Calculated properties

BEEF-vdW on rev-vdW-DF2 geometries gives an ordered monolayer of the alkyne C14H26 (R-C≡CH → RCC* + ½ H2, R = dodecyl) on bare Ni(111) surface (4.81 molecules/nm², 1 per cell) (remark: not checked against measurements) an average reaction energy per adsorbate (uncoated surface and gas as reference, negative = favourable) of -1.87 eV and a bare-surface work function Φ0 of 5.28 eV.

PBEsol on HSE06 geometries predicts that the O_N-Ga_Al complex in 2H-AlN (charge 0, spin 1/2, about Cs symmetry, nucleus: N with 3 Al at 1.87 to 1.89 Å and 1 Ga at 1.96 Å, 1.96 Å from the atom with the most spin, mean of 2 alike) (remark: this charge is never the stable one) has an a_iso(¹⁴N) of 24.6 MHz, a ¹⁴N anisotropic hyperfine constant b (A∥ = a + 2b) of 2.30 MHz, a quadrupolar coupling constant CQ for nitrogen-14 of 1.14 MHz and a spin density integrated over the atom's Voronoi cell of 0.055 electrons.

PBEsol gives the band of the Hf-O stretch of OH bonded to Hf and O (mixed with the skeletal bend at O bonded to Hf and O; one mode per cell) at the reacting site after the step O-HfCl3* + H2O2 → O-HfCl2(OOH)* + HCl (earlier: HfCl4 binds at O-H and loses Cl as HCl) on α-cristobalite SiO2(101) with a single-silanol density of 4.9 nm⁻² (lateral cell size 1.6 nm²) (remark: not checked against measurements; the product may have lower forms; less sure, as it couples to atoms that were held; rough, from few k-points) an absolute IR intensity A per cell (E ∥ surface, both directions summed) of 49 km/mol.

LAK on r2SCAN geometries predicts that a Zn atom (neighbours O at 1.94, 2.02, 2.03 and 2.04 Å; nearest metal In at 3.03 Å; 2.08 Å from the defect) at an O vacancy holding one H (charge 0; as H on metal; the missing O was bonded to 2 Ga and 1 Zn; nearest metals Ga at 1.8 Å, Ga at 1.9 Å, Zn at 2.1 Å, Zn at 3.5 Å and In at 3.7 Å) in non-crystalline In–Ga–Zn oxide with [In]:[Ga]:[Zn] = 1:4:1 (remark: a learned potential made the glass; it may ionize in a larger cell; this form is never the stable one in HSE06) has a s-projected atomic spin population (PAW sphere) of 0.005 electrons, a np↑ − np↓ within the atomic PAW sphere of 0.008 electrons and an on-site d spin population (PAW sphere) of 0.011 electrons.

PBEsol ΔSCF on r2SCAN+rVV10 geometries gives a surface Cu atom (bonded to 9 Cu, and to O of the adsorbate; 0.1 Å above the adsorbate-free surface's top heavy atom; one of 3 alike) beside intact adsorbed Ge(OMe)4 on clean Cu(111) surface (adsorbed at a surface density of 1.14 × 10¹⁴ per cm²) (remark: its lab check passed, but had no case like this; at best metastable, as a reacted form is lower) a Cu 2p3/2 core-level binding energy (CLBE, Fermi-level reference, aligned to one measured peak) of 932.40 eV and a Cu 2p3/2 CLS relative to the substrate component of -0.41 eV.

r2SCAN-D4/SMD//B3LYP-D4 gives the wet-chemical oxidation of the Si-H bond in a Si(GeH3)3-H cluster representing SiGe by aqueous ClO⁻ (etchant conc. 1 M, 3 added explicit waters, alternate to the lowest path located, single-step oxidation mechanism) (remark: this method missed its lab check; only the oxidant's O transfer was searched, and its Cl transfer may be much faster) a maximum Gibbs energy rise from the reactants or any minimum to a later transition state at 25 °C of 49.5 kJ mol⁻¹.

DD-PBE0 on HSE06 geometries predicts that a N_Ga center in wurtzite GaN (P63mc, #186) (charge -2, spin 1, about C1 symmetry, nucleus: Ga with 4 N at 1.93 to 1.96 Å, 5.55 Å from the atom with the most spin) (remark: the state is in doubt; the ground state is unsure; the isotropic part lacks core polarization) has an A_iso(⁶⁹Ga) of 8.84 MHz and a ⁶⁹Ga anisotropic hyperfine parameter b (A∥ = a + 2b) of 0.59 MHz.

B3LYP-D4/C-PCM gives the transition state in the aqueous oxidation of the Si-Ge bond of Si(GeH3)3-GeH3 (a cluster model of SiGe) by H2O2 with HCl (3 further explicit waters, etchant at 1 mol/L, its parts already together, one-step oxidation; at this point: Si-O forms, Ge-O forms, Si-Ge breaks, O-O breaks and 2 H transfers) a Si–Ge_LG distance (LG: leaving group) of 2.514 Å, an unsigned wavenumber of the imaginary mode of 578 cm^-1, a Si-O distance (forming bond) of 2.354 Å and a ∠(incoming group···central atom–leaving group) of 63 deg.

HSE06-D3(BJ)//r2SCAN+rVV10 predicts that the reaction Zn(tfac)2* → Zn vacancy + Zn(tfac)2(g) (tfac = trifluoroacetylacetonate) at a top Zn atom (originally bonded to 4 Cl) on (100)-oriented δ-ZnCl2 surface (lateral cell area of 1.82 nm²) (remark: not checked against measurements; a state may be metastable) has an etch product desorption energy of 1.66 eV.

HSE06 predicts that a Cr_i center in cubic CaF2 (remark: a lower state may be missing; a further charge may be stable; this method missed its lab check) has a q_max (stable charge states) of 3 e.

PBEsol on HSE06 geometries predicts that a Co_Ti center in antiferrodistortive O3SrTi (charge -1, spin 2, about C1 symmetry, nucleus: Ti with 6 O at 1.84 to 2.04 Å, 3.87 Å from the atom with the most spin, mean of 3 alike) (remark: not checked against measurements; the ground state is unsure; some of the distortion may be the host's own) has a quadrupole coupling constant eQV_zz/h for titanium-47 of -10.1 MHz.

r2SCAN gives In-site-doped InGaZnO4 (R3m, Y/(Y + In) = 6.25 at.%, N_Y = 7.7×10²⁰ cm⁻³) (Ga and Zn on separate crystal planes, periodically arranged neutral dopants, cell fixed to the undoped r2SCAN one, spin-orbit interaction omitted) (remark: not checked against measurements) a number of itinerant carriers in the host bands per dopant of 0.00.

HSE06 predicts that the N_O-La_Hf complex in monoclinic HfO2 (charge -1, spin 1/2, on the O site with 4 Hf at a mean 2.20 Å, about C1 symmetry, nucleus: Hf with 6 O at 2.05 to 2.24 Å and 1 N at 2.24 Å, 2.24 Å from the atom with the most spin) (remark: this charge is never the stable one) has a spin density integrated over the atom's Voronoi cell of -0.005 electrons, a Np↑ − Np↓ in the atom's PAW sphere of -0.001 electrons and an integrated d spin density inside the atomic PAW sphere of -0.006 electrons.

RPBE//rev-vdW-DF2 predicts that N(CH3)3(ads) → CH3N(CH2)CH3(ads) + H(ads) on Al-terminated NiAl(100) has an activation energy from the adsorbed reactant of 1.29 eV and a transition-state energy referenced to the vapour-phase reactant of 0.94 eV.

HISS gives near-interface Zn_Si in a-SiO2/a-InGaZnO4 (model 2) (0.9 Å into the amorphous SiO2 from interface 2, at a site bonded to 4 O, Fermi level at the VBM of amorphous InGaZnO4, against hcp Zn and Si) (remark: one site in one model; includes a wider rearrangement of the stack; a hybrid's energy for a metal is a doubtful reference; not checked against measurements) an E^f (q = -1) of 9.26 eV.

r2SCAN+rVV10//rev-vdW-DF2 predicts that the reaction AlFI3* → AlI3* + F* on Al-terminated D023-ZrAl3(110) (remark: the same calculation in rev-vdW-DF2 missed its lab check; DFT didn't follow the whole path) has an activation energy from the adsorbed reactant of 0.81 eV.

HSE06 on r2SCAN geometries gives an O atom (bonded to 3 In and 1 Zn; 3.97 Å from the defect) at interstitial H (charge +1; as a hydroxyl; nearest metals Ga at 2.6 Å, In at 2.7 Å, In at 2.8 Å, In at 2.9 Å and Zn at 3.3 Å) in non-crystalline In–Ga–Zn oxide with [In]:[Ga]:[Zn] = 5:1:6 (remark: such values missed their lab check; a learned potential made the glass) a NQCC C_Q for ¹⁷O of 3.92 MHz.

PBEsol ΔSCF on r2SCAN+rVV10 geometries gives a surface F atom (bonded to Si, and to Al of the adsorbate; level with the adsorbate-free surface's top heavy atom) beside intact adsorbed AlMe2(OiPr) on Si(100)-(2×1):F with F–Si–Si–F dimers (adsorbed at a surface density of 0.85 × 10¹⁴ per cm²) (remark: its lab check passed, but had no case like this; at best metastable, as a reacted form is lower) a F 1s BE (vs. E_vac of the adsorbate-free surface, one-point calibration to experiment) of 693.03 eV.

DD-PBE0 on HSE06 geometries gives the Sc_Hf-F_O complex in ordered Hf0.5Zr0.5O2 (Pc, #7) (polar orthorhombic phase, Hf and Zr in alternate (001) planes, charge -1, spin 1/2, on the O site with 2 Hf and 1 Zr at a mean 2.11 Å, about C1 symmetry, nucleus: O with 2 Hf at 2.13 to 2.27 Å and 2 Zr at 2.14 to 2.17 Å, 2.17 Å from the atom with the most spin) an isotropic hyperfine parameter a for ¹⁷O of -6.13 MHz, a ¹⁷O dipolar hyperfine coupling T (A∥ = a_iso + 2T) of -5.34 MHz, an e²qQ/h for ¹⁷O of 1.19 MHz and a spin density integrated over the atom's Voronoi cell of 0.068 electrons.

r2SCAN gives an O atom (bonded to 1 In and 2 Ga; 3.42 Å from the defect) at interstitial H (charge +1; as a hydroxyl; nearest metals Ga at 2.4 Å, Ga at 2.5 Å, Ga at 2.7 Å, Ga at 2.7 Å and In at 3.5 Å) in amorphous indium gallium oxide with an atomic In:Ga ratio of 1:5 (remark: such values missed their lab check; a learned potential made the glass; includes a lasting rearrangement of the glass) a NQCC C_Q for ¹⁷O of 4.96 MHz and a ηQ of 0.41.

HSE06 on r2SCAN geometries gives a Ga atom (bonded to 4 O; 3.78 Å from the defect) at an O vacancy with one H 2.3 Å away (charge -1; as H on metal; the missing O was bonded to 1 Ga and 3 Zn; the metals nearest to the vacant site are Zn at 1.3 Å, Ga at 1.5 Å, Zn at 2.0 Å, Zn at 2.4 Å and Zn at 3.5 Å) in amorphous gallium zinc oxide with an atomic Ga:Zn ratio of 1:5 (remark: such values missed their lab check; a learned potential made the glass; metals trap two of the electrons, and in HSE06 such forms are almost never as stable as charge +1; the sign means little, as η is near 1) a ⁷¹Ga QCC (C_Q) of -14.4 MHz.

r2SCAN gives the W_Mo-N_S complex in 2H-MoS2 (2H polytype, at the measured lattice, charge 0, Cs symmetry, local vibrational mode: the 3rd highest of 3) a fraction of the mode's kinetic energy localized on the defect's N atom of 0.93, a higher of the kinetic energy distribution (KED) fractions for the 2 molybdenum atoms 2.02 Å from the defect's nitrogen of 0.03, a squared amplitude of the normalised mass-weighted eigenvector on a Mo atom 2.02 Å from the defect N, smaller of 2 such values of 0.02 and a vibration angle of the defect's N atom with respect to the c-axis of 87 deg.

PBE0-D3(BJ)/SMD//B3LYP-D4 with no outer waters and a literature proton hydration energy predicts that the [WO2F(OH)2(H2O)]⁻/[WOF(OH)4]²⁻ redox couple in water (remark: the same calculation in ωB97M-V/SMD missed its lab check; the method's mean absolute error on like measurements is 0.38 V) has a standard-state reduction potential referenced to SHE of -1.44 V.

HSE06 on r2SCAN geometries predicts that an O atom (bonded to 3 In; 2.97 Å from the defect) at an O vacancy holding one H (charge +1; as H on metal; the missing O was bonded to 3 In and 1 Zn; nearest metals In at 1.8 Å, Zn at 2.0 Å, In at 2.2 Å, Ga at 3.5 Å and Zn at 3.7 Å) in non-crystalline In–Ga–Zn oxide with [In]:[Ga]:[Zn] = 2:1:2 (remark: such values missed their lab check; a learned potential made the glass; includes a lasting rearrangement of the glass) has a NQCC C_Q for ¹⁷O of 4.27 MHz.

HISS gives an N DB with three Ga back bonds near the Si3N4/GaN interfaces on the polar faces (1.0 Å into the GaN from interface 2, the N face, (000-1), of GaN against Si3N4, total charge 0, reaction: N• + H2 → N-H + H) (remark: one path at one site in one model; the dangling bond's spin starts on another atom; not checked against measurements) a total-energy change from separated reactants to separated products of 0.15 eV.

harmonic transition-state theory on optB88-vdW//rev-vdW-DF2 gives the reaction TiCpCl3* + SiCl3* → TiCpCl2* + SiCl4* on Si-terminated C49-TiSi2(021) (axes a < c < b) (remark: the same calculation in rev-vdW-DF2 missed its lab check on barriers; the surface itself rearranges; a lower path, on which other bonds change too, may exist) a log10 of the backward rate constant in site⁻¹ s⁻¹ at 300 °C and unit coverages of -6.0.

LAK on r2SCAN geometries predicts that Na-doped ZnSe (F-43m, 3.4×10²⁰ cm⁻³, 1.56% of Zn sites substituted) (periodically repeated neutral dopants, lattice constants fixed at the undoped r2SCAN values, no SOC) (remark: the same calculation in HSE06 missed its lab check) has a shift of the absorption edge to higher energy of 0.162 eV, a hole conductivity effective mass of 0.816 m_e and a Drude plasma frequency of 0.762 eV.

r2SCAN-D4/SMD//B3LYP-D4 gives the aqueous cleavage of the Si-H bond of Si(SiH3)(SnH3)(OH)-H (a cluster model of SiGeSn) by HF2⁻ (3 further explicit waters, etchant at 1 mol/L, associative path) (remark: this method missed its lab check) a G_rel of the reactant complex (RC) at 25 °C, with the infinitely separated reactants set to zero of 11.2 kJ mol⁻¹, a relative Gibbs energy of TS1 (Si-F formation, 25 °C, separated reactants taken as zero) of 51.3 kJ mol⁻¹, a G(adduct intermediate) − G(separated reactants) at 25 °C of 16.5 kJ mol⁻¹, a ΔG(TS2, Si–H cleavage + H transfer) vs. separated reactants at 25 °C of 38.5 kJ mol⁻¹ and a free energy of the product complex with respect to the isolated reactants at 25 °C of -66.9 kJ mol⁻¹.

HSE06 on r2SCAN geometries predicts that an additional nickel atom in the amorphous InGaZnO4 matrix (in charge state +3, EF = (E_VBM + E_CBM)/2, averaged over the most favourable site per cell) (remark: not checked against measurements; a learned potential made the glass) has a solution energy with a gas-phase Ni atom as reference of -5.53 eV.

r2SCAN predicts that AsB (F-43m, #216) (one-dimensional strain normal to (111), laterally clamped) has a deformation energy ΔE at 16.5% strain in tension of 270.9 meV per atom and a deformation energy ΔE at 18% strain in tension of 304.5 meV per atom.

r2SCAN gives one additional C atom incorporated in an amorphous Ta50C25N25 matrix (in one cell, at the highest saddle of the easiest endless path, with nearby atoms C 1.48, Ta 2.05, Ta 2.08, Ta 2.15 Å away) (remark: a learned potential made the glass; no mode is imaginary here, as the unstable one also moves the host) a lowest of the three C vibrational frequencies with host atoms fixed of 156 cm^-1, a vibrational wavenumber of C in the frozen host (intermediate of three modes) of 705 cm^-1 and a highest of the three local vibrational mode (LVM) frequencies of C in the frozen host of 775 cm^-1.

harmonic transition-state theory on r2SCAN+rVV10//rev-vdW-DF2 gives the dissociation of Mo(NH3)P(PF3)2* into MoP(PF3)2* and NH3* on Mo/N-terminated β-Mo2N(001) (remark: the same calculation in rev-vdW-DF2 missed its lab check on barriers; the program warned about an electronic state) a log10 of the backward rate constant in site⁻¹ s⁻¹ at 300 °C and unit coverages of 5.9.